Calculated properties

formula	symmetry	case	method	remark	result
the gas-phase dissociation P(vinyl)3 → P(vinyl)2 + C2H3	-	-	ωB97M-V//ωB97X-D3(BJ)	not checked against measurements	bond dissociation energy D_0 3.14 eV
the gas-phase dissociation MoF4Cl⁺ → MoF3Cl⁺ + F	-	-	ωB97M-V//ωB97X-D3(BJ)	not checked against measurements	dissociation energy at 0 K 3.26 eV
substrate-free ZrO2 film 8 cation layers thick, cut parallel to the (110) plane of the monoclinic P21/c crystal	-	1 × 3 O removed and 1 × 2 N added per 39 Å² of each surface	r²SCAN+rVV10	not checked against measurements	cation interlayer distance d_1,2, counted from the surface and averaged over the two sides of the slab 1.464 Å; cation interlayer distance d_2,3, counted from the surface and averaged over the two sides of the slab 2.066 Å; cation interlayer distance d_3,4, counted from the surface and averaged over the two sides of the slab 1.558 Å; cation interlayer distance d_4,5, counted from the surface and averaged over the two sides of the slab 2.108 Å
bare TiN(100) surface	-	F atom (bonded to Hf, and to Ti of the surface; one of 4 alike) of intact adsorbed HfF4, areal coverage of 0.86 per square nanometer	r²SCAN+rVV10	-	d(F–Hf) 2.01 Å; r(F_ads–Ti_surf) 2.22 Å; vertical distance above the highest heavy atom of the adsorbate-free surface 2.1 Å
cassiterite (stannic oxide)	-	magnesium replacing tin, lowest-energy configuration for each charge state	DD-r²SCAN	not checked against measurements	defect relaxation volume for q = 0 2.4 Å³
gaseous pivalic acid (tBuCOOH)	-	O atom (bonded to C), free molecule	r²SCAN on r²SCAN+rVV10 geometries	-	ground-state Bader charge of O -1.19 e; final-state Bader charge of O, including the core-hole charge -0.66 e
In-Zn-O in the amorphous phase (In:Zn at. ratio 5:1)	-	Zn atom (bonded to 4 O; 2.67 Å from the defect) at an O vacancy holding one H (charge +1; as H on metal; the missing O was bonded to 1 In and 2 Zn; nearest metals In at 1.8 Å, Zn at 2.1 Å, Zn at 2.7 Å, In at 3.6 Å and In at 3.6 Å)	LAK on r²SCAN geometries	such values missed their lab check; a learned potential made the glass	nuclear quadrupole coupling constant C_Q of ⁶⁷Zn -25.6 MHz
single In atom on freestanding monolayer 1H-TaS2 with an O_S substitutional defect in the upper face	-	as adsorbed, incident from above	rev-vdW-DF2	-	q_Bader(In) 0.77 e; Hirshfeld magnetic moment of In 0.00 Bohr magnetons; net spin moment 0 Bohr magnetons; minimum In–O separation 2.40 Å; minimum In–Ta separation 3.55 Å
Zn and Hf co-doped wurtzite AlN (25% and 25% of cation sites, respectively)	-	0 GPa, Al24Zn12Hf12N48 quasirandom supercell, single configuration	r²SCAN+rVV10	-	average effective coordination number of N 3.8; mean bond length of nitrogen atoms 1.961 Å
ScPdGe	P-62m	r2SCAN structure	PBEsol + Boltzmann transport with a constant mean free path	the same calculation in r2SCAN missed its lab check	single-band carrier concentration at 295 K from the absolute value of the mean RH 11.1 ×10²² cm⁻³; Hall mobility per nanometre of carrier mean free path (T = 295 K) 0.383 cm²/(V s)
scission of Ir(CH2CHCH2)3* into Ir(CH2CHCH2)2(CH2CCH2)* and H* on the (011) face of IrSi terminated by Si (axes b < a < c)	-	-	harmonic transition-state theory on rev-vdW-DF2	this method missed its lab check on barriers	log10(kf/s⁻¹) at 200 °C 1.1; log10(kf/s⁻¹) at 300 °C 3.3; log10(kf/s⁻¹) at 400 °C 4.9; log10 of the reverse rate constant in s⁻¹ at 300 °C, per site at unit coverages -7.3; common logarithm of the reaction probability per molecule striking the surface from the gas at 300 °C 0.0
MFM capacitor at V = 0 (film: Pca21 Hf0.5Zr0.5O2 (001), both electrodes: W (110))	-	8 cation planes thick, ordered alloy, bcc W strained to fit the film, abrupt single-domain model, polarization counted from cubic fluorite, with Y in place of all the outermost cations and 1/2 O removed for each outermost cation at its top interface	PBEsol with a finer k-mesh on r²SCAN+rVV10 geometries	not checked against measurements	energy per unit area for upward polarization relative to downward -0.33 J/m²
bare (0001)-oriented cobalt surface	-	surface Co atom (bonded to H and 9 Co; level with the adsorbate-free surface's top heavy atom; one of 2 alike) beside reacted Si2H6 (split into H4Si2 (on Co) and 2 × H (on Co)), areal coverage of 1.19 per square nanometer	RPBE ΔSCF on r²SCAN+rVV10 geometries	its lab check passed, but had no case like this; its calibration, in a metal, may not carry over; other products may be lower; about the mean of a spin-split line	Co 2p3/2 core-level binding energy relative to EF (calibrated against one experimental peak) 778.15 eV
gas-phase dissociative ionization e⁻ + BH2Me → BH2⁺ + CH3 + 2 e⁻	-	-	B2GP-PLYP-D3(BJ)//ωB97X-D3(BJ)	not checked against measurements	thermochemical threshold at 0 K 12.60 eV
polar orthorhombic (Pca21) ZrO2 with Si on 12.5% of the cation sites, with the dopants filling adjacent cation planes in turn, normal to the polar phase's a axis	-	stress-free, Zr28Si4O64 cell, single domain, axis 1 the long one and 3 along the polarization as counted from fluorite	HSE06	not checked against measurements	piezoelectric stress constant e31 -1.16 C/m2; piezoelectric stress constant e32 -1.40 C/m2; piezoelectric stress constant e15 -0.12 C/m2; piezoelectric stress constant e24 0.85 C/m2
gaseous CF3CF=CHF⁻	-	doublet, anion of: (Z)-1,2,3,3,3-pentafluoropropene	ωB97X-D3(BJ)	the ion is twisted about the double bond; the ion is at best metastable	least positive Hirshfeld partial charge among the fluorine atoms -0.20 e; highest Hirshfeld charge on any F atom -0.11 e; Hirshfeld charge summed over the atoms of the CH moiety -0.17 e; minimum Hirshfeld atomic charge among C atoms with no attached H -0.21 e; most positive charge from Hirshfeld population analysis among carbon atoms carrying no hydrogen 0.14 e; lowest Hirshfeld spin population on a single F atom 0.01
V3B4	Immm	structure optimized with r2SCAN, axes chosen so that c > b > a	GGA-PBEsol	-	average carrier speed at the Fermi level 4.52 ×10⁵ m/s
Ge(100)-(2×1) surface made up of H–Ge–Ge–OH dimers with all OH groups on one side of the row	-	band of the skeletal bend at Hf bonded to three N and O (mixed with the torsion of CH3 bonded to N; skeletal bend at N bonded to two C and Hf; one mode per cell) at the reacting site after the step O-H* + Hf(NMe2)4 → O-Hf(NMe2)3* + HNMe2, cell area 1.3 nm²	GGA-PBEsol	the product may have lower forms	vibrational frequency in the harmonic approximation 309 cm⁻¹
a single Cu adatom on W(110) with Pt in a quarter of its top layer	-	-	GGA-PBEsol	not checked against measurements; the added element's arrangement is assumed	ΔE_hop, easy direction 0.423 eV; activation barrier for atomic exchange between the adatom and the surface layer 0.674 eV
non-crystalline In2O3	-	O atom (bonded to 4 In at 2.09 to 2.33 Å), undefected host, quenched structure no. 1	r²SCAN with semicore states	such values missed their lab check; a learned potential made the glass	¹⁷O quadrupolar coupling constant C_Q 1.21 MHz
reaction Al(N(CH3)2)Cl2* → Al(N(CH3)2)Cl* + Cl* on Al-terminated θ-CuAl2(001)	-	-	harmonic transition-state theory on rev-vdW-DF2	this method missed its lab check on barriers	log10(kf/s⁻¹) at 200 °C 9.6; log10(kf/s⁻¹) at 300 °C 10.2; log10(kf/s⁻¹) at 400 °C 10.6; log10 of the reverse rate constant in s⁻¹ at 300 °C, per site at unit coverages 9.8; common logarithm of the reaction probability per molecule striking the surface from the gas at 300 °C 0.0
bare TiN(100) versus amorphous Si3N4 with 4.3 NH2 and 4.3 NH per nm²	-	initial uptake of bis(ethylcyclopentadienyl)ruthenium after the inhibitor HCOOH (100 Pa; a full layer wherever it stays), precursor at 10 Pa	transition-state theory on optB88-vdW//r²SCAN+rVV10 (no better than guessing on published processes)	r2SCAN+rVV10 missed its lab check on sticking probabilities; first steps on ideal surfaces, not a film's selectivity; one patch of a glass that a learned potential made; the limits are for a further step that takes 1 s or no time; the slab has a lower form; this approach missed its lab check on selectivity; uptake on TiN(100) may be too low	lower limit of lg(r_TiN(100)/r_Si3N4) at 150 °C -38.5; upper estimate of the log10 relative uptake rate, TiN (100) versus Si3N4, at 150 °C -16.2
substrate-free Hf0.5Zr0.5O2 film 7 cation layers thick, cut parallel to the (100) plane of the monoclinic P21/c crystal	-	alternating Hf and Zr planes, bare surfaces	one-shot HSE06 on r²SCAN+rVV10 orbitals and geometries	not checked against measurements; the k-mesh can miss a band edge	IP (surface with the higher vacuum level) 8.22 eV; ionisation energy I measured to the lower of the slab's two vacuum levels 7.99 eV; electron affinity referenced to the higher of the slab's two vacuum levels 3.06 eV; E_vac − E_CBM on the side where the vacuum level is lower 2.83 eV; calculated electronic band gap (counting any surface states) 5.2 eV
CH3CCH(a) → CH2CCH(a) + H(a) on the Mo(321) facet	-	-	r²SCAN+rVV10//rev-vdW-DF2	the same calculation in rev-vdW-DF2 missed its lab check	reaction barrier measured from the adsorbed reactant 0.49 eV; transition-state energy referenced to the vapour-phase reactant -3.57 eV